Q: What does PET-MAD-S 1.6 (machine-learned potential) give for Ruddlesden-Popper Sr2ZrO4?
A: The V/N is 15.5 Å3/atom.

Q: What does DFT (PBE) give for O2 Pb1 Zn1 (space group P4mm) (at 3 GPa)?
A: The V/N is 15.8 Å3/atom.